Computed values

wurtzite AlN with Mg on 8.33% of the cation sites and Hf on 8.33% of the cation sites, (0001) film at +1% biaxial strain, one quasi-random Al40Mg4Hf4N48 cell by r2SCAN+rVV10 (remark: this method missed its lab check) => ordinary component of the high-frequency dielectric tensor, E ⊥ c 4.51, ε∞ (E ∥ c) 4.75
Zn-Zr co-doped wurtzite AlN with 25% Zn and 25% Zr on the cation sites, fully relaxed, single Al24Zn12Zr12N48 SQS by r2SCAN+rVV10 (remark: this method missed its lab check) => ordinary component of the high-frequency dielectric tensor, E ⊥ c 5.73, ε∞ (E ∥ c) 5.93
wurtzite Al0.67Sc0.33N alloyed with Ca at 8.33% of the metal sites and O at 8.33% of the non-metal sites, fully relaxed, single Al28Sc16Ca4N44O4 SQS by PBEsol (remark: the same calculation in r2SCAN+rVV10 missed its lab check) => ordinary component of the high-frequency dielectric tensor, E ⊥ c 5.38, ε∞ (E ∥ c) 5.58
Mg-Ta co-doped wurtzite AlN with 25% Mg and 12.5% Ta on the cation sites, (0001) film, -2% biaxial strain, one Al30Mg12Ta6N48 SQS by r²SCAN (remark: the same calculation in r2SCAN+rVV10 missed its lab check) => ordinary component of the high-frequency dielectric tensor, E ⊥ c 4.71, ε∞ (E ∥ c) 5.06
Zn-Mo co-doped wurtzite AlN with 12.5% Zn and 4.17% Mo on the cation sites, fully relaxed, single Al40Zn6Mo2N48 SQS by LDA (remark: the same calculation in r2SCAN+rVV10 missed its lab check; the gap is narrow, which makes responses unsure) => ordinary component of the high-frequency dielectric tensor, E ⊥ c 5.48, ε∞ (E ∥ c) 6.11
wurtzite AlN with Zr on 6.25% of the cation sites and compensating vacancies on 2.08% of the cation sites, stress-free, one quasi-random Al44Zr3N48 cell by LDA (remark: the same calculation in r2SCAN+rVV10 missed its lab check) => ordinary component of the high-frequency dielectric tensor, E ⊥ c 4.75, ε∞ (E ∥ c) 5.00
Zn-Sn co-doped wurtzite AlN with 12.5% Zn and 12.5% Sn on the cation sites, fully relaxed, single Al36Zn6Sn6N48 SQS by HSE06 (remark: the same calculation in r2SCAN+rVV10 missed its lab check) => ordinary component of the high-frequency dielectric tensor, E ⊥ c 4.59, ε∞ (E ∥ c) 4.81
wurtzite-structure AlN with 16.7% of its cation sites occupied by Lu, (0001) film, +3% biaxial strain, one Al40Lu8N48 SQS by r2SCAN+rVV10 (remark: this method missed its lab check) => ordinary component of the high-frequency dielectric tensor, E ⊥ c 4.69, ε∞ (E ∥ c) 4.87
wurtzite-structure ZnO with 16.7% of its cation sites occupied by Sr, fully relaxed, single Zn40Sr8O48 SQS by HSE06 (remark: the same calculation in r2SCAN+rVV10 missed its lab check) => ordinary component of the high-frequency dielectric tensor, E ⊥ c 3.65, ε∞ (E ∥ c) 3.67
wurtzite-structure Al0.67Sc0.33N with 16.7% of its cation sites occupied by B, (0001) film, 0% biaxial strain, one Al24Sc16B8N48 SQS by LDA (remark: the same calculation in r2SCAN+rVV10 missed its lab check) => ordinary component of the high-frequency dielectric tensor, E ⊥ c 5.79, ε∞ (E ∥ c) 5.93
wurtzite Al0.75Sc0.25N with Ga on 8.33% of the cation sites, (0001) film at +1% biaxial strain, one quasi-random Al32Sc12Ga4N48 cell by LDA (remark: the same calculation in r2SCAN+rVV10 missed its lab check) => ordinary component of the high-frequency dielectric tensor, E ⊥ c 5.26, ε∞ (E ∥ c) 5.53
wurtzite AlN with Be on 16.7% of the cation sites and Ge on 16.7% of the cation sites, stress-free, one quasi-random Al32Be8Ge8N48 cell by LDA (remark: the same calculation in r2SCAN+rVV10 missed its lab check) => ordinary component of the high-frequency dielectric tensor, E ⊥ c 4.77, ε∞ (E ∥ c) 4.99
wurtzite-type Zn0.67Mg0.33O substituted with lithium on 4.17% of the cation sites and compensating oxygen vacancies on 2.08% of the oxygen sites, fully relaxed, single Zn30Mg16Li2O47 SQS by r2SCAN+rVV10 (remark: this method missed its lab check) => ordinary component of the high-frequency dielectric tensor, E ⊥ c 3.59, ε∞ (E ∥ c) 3.66
wurtzite Al0.67Sc0.33N with Zn on 12.5% of the cation sites and compensating vacancies on 4.17% of the N sites, stress-free, one quasi-random Al26Sc16Zn6N46 cell by HSE06 (remark: the same calculation in r2SCAN+rVV10 missed its lab check) => ordinary component of the high-frequency dielectric tensor, E ⊥ c 4.91, ε∞ (E ∥ c) 5.19
wurtzite Al0.83Sc0.17N with Gd on 12.5% of the cation sites, stress-free, one quasi-random Al34Sc8Gd6N48 cell by HSE06 (remark: the same calculation in r2SCAN+rVV10 missed its lab check) => ordinary component of the high-frequency dielectric tensor, E ⊥ c 4.82, ε∞ (E ∥ c) 5.01
wurtzite-structure AlN with 25% of its cation sites occupied by Gd, fully relaxed, single Al36Gd12N48 SQS by r2SCAN+rVV10 (remark: this method missed its lab check) => ordinary component of the high-frequency dielectric tensor, E ⊥ c 5.16, ε∞ (E ∥ c) 5.22
Zn-Hf co-doped wurtzite Al0.75Sc0.25N with 8.33% Zn and 8.33% Hf on the cation sites, fully relaxed, single Al28Sc12Hf4Zn4N48 SQS by r2SCAN+rVV10 (remark: this method missed its lab check) => ordinary component of the high-frequency dielectric tensor, E ⊥ c 5.19, ε∞ (E ∥ c) 5.48
wurtzite Al0.75Sc0.25N with La on 8.33% of the cation sites, (0001) film at +2% biaxial strain, one quasi-random Al32Sc12La4N48 cell by r2SCAN+rVV10 (remark: this method missed its lab check) => ordinary component of the high-frequency dielectric tensor, E ⊥ c 5.31, ε∞ (E ∥ c) 5.46
wurtzite Al0.75Sc0.25N with Ga on 25% of the cation sites, stress-free, one quasi-random Al24Sc12Ga12N48 cell by PBEsol (remark: the same calculation in r2SCAN+rVV10 missed its lab check) => ordinary component of the high-frequency dielectric tensor, E ⊥ c 5.50, ε∞ (E ∥ c) 5.74
wurtzite-structure AlN with 8.33% of its cation sites occupied by Ga, fully relaxed, single Al44Ga4N48 SQS by PBEsol (remark: the same calculation in r2SCAN+rVV10 missed its lab check) => ordinary component of the high-frequency dielectric tensor, E ⊥ c 4.63, ε∞ (E ∥ c) 4.86
Zr-doped wurtzite Al0.75Sc0.25N with Zr on 6.25% of cation sites and charge-compensating vacancies on 2.08% of cation sites, (0001) film, -1% biaxial strain, one Al32Sc12Zr3N48 SQS by r2SCAN+rVV10 (remark: this method missed its lab check) => ordinary component of the high-frequency dielectric tensor, E ⊥ c 5.03, ε∞ (E ∥ c) 5.30
wurtzite-structure AlN with 16.7% of its cation sites occupied by Sc, (0001) film, +3% biaxial strain, one Al40Sc8N48 SQS by r2SCAN+rVV10 (remark: this method missed its lab check) => ordinary component of the high-frequency dielectric tensor, E ⊥ c 4.67, ε∞ (E ∥ c) 4.89
wurtzite-structure GaN with 33.3% of its cation sites occupied by In, fully relaxed, single Ga32In16N48 SQS by LDA (remark: the same calculation in r2SCAN+rVV10 missed its lab check) => ordinary component of the high-frequency dielectric tensor, E ⊥ c 6.55, ε∞ (E ∥ c) 6.76
wurtzite-structure AlN with 25% of its cation sites occupied by Sc, (0001) film, -2% biaxial strain, one Al36Sc12N48 SQS by r²SCAN (remark: the same calculation in r2SCAN+rVV10 missed its lab check) => ordinary component of the high-frequency dielectric tensor, E ⊥ c 4.75, ε∞ (E ∥ c) 4.96
Mg-Si co-doped wurtzite GaN with 12.5% Mg and 12.5% Si on the cation sites, fully relaxed, single Ga36Mg6Si6N48 SQS by r²SCAN (remark: the same calculation in r2SCAN+rVV10 missed its lab check) => ordinary component of the high-frequency dielectric tensor, E ⊥ c 5.11, ε∞ (E ∥ c) 5.28
wurtzite GaN with Zn on 12.5% of the cation sites and Mo on 4.17% of the cation sites, stress-free, one quasi-random Ga40Zn6Mo2N48 cell by LDA (remark: the same calculation in r2SCAN+rVV10 missed its lab check; the gap is narrow, which makes responses unsure) => ordinary component of the high-frequency dielectric tensor, E ⊥ c 6.73, ε∞ (E ∥ c) 7.12
wurtzite AlN with Ca on 16.7% of the cation sites and Si on 16.7% of the cation sites, (0001) film at 0% biaxial strain, one quasi-random Al32Ca8Si8N48 cell by r²SCAN (remark: the same calculation in r2SCAN+rVV10 missed its lab check) => ordinary component of the high-frequency dielectric tensor, E ⊥ c 4.47, ε∞ (E ∥ c) 4.58
Ca-Ge co-doped wurtzite GaN with 25% Ca and 25% Ge on the cation sites, fully relaxed, single Ga24Ca12Ge12N48 SQS by r²SCAN (remark: the same calculation in r2SCAN+rVV10 missed its lab check) => ordinary component of the high-frequency dielectric tensor, E ⊥ c 5.68, ε∞ (E ∥ c) 5.73
wurtzite-structure AlN with 8.33% of its cation sites occupied by B, (0001) film, +2% biaxial strain, one Al44B4N48 SQS by PBEsol (remark: the same calculation in r2SCAN+rVV10 missed its lab check) => ordinary component of the high-frequency dielectric tensor, E ⊥ c 4.69, ε∞ (E ∥ c) 4.86
hexagonal wurtzite GaN with compensating cation and N vacancies at sublattice site fractions of 2.08% and 2.08% respectively, no applied stress or strain, modeled with a Ga47N47 cell by r2SCAN+rVV10 (remark: this method missed its lab check) => ordinary component of the high-frequency dielectric tensor, E ⊥ c 5.67, ε∞ (E ∥ c) 5.69
wurtzite-structure Al0.75Sc0.25N with 2.08% of its cation sites occupied by In, fully relaxed, single Al35Sc12InN48 SQS by PBEsol (remark: the same calculation in r2SCAN+rVV10 missed its lab check) => ordinary component of the high-frequency dielectric tensor, E ⊥ c 5.25, ε∞ (E ∥ c) 5.53
Mg-Si co-doped wurtzite AlN with 16.7% Mg and 16.7% Si on the cation sites, (0001) film, -3% biaxial strain, one Al32Mg8Si8N48 SQS by LDA (remark: the same calculation in r2SCAN+rVV10 missed its lab check) => ordinary component of the high-frequency dielectric tensor, E ⊥ c 4.45, ε∞ (E ∥ c) 4.75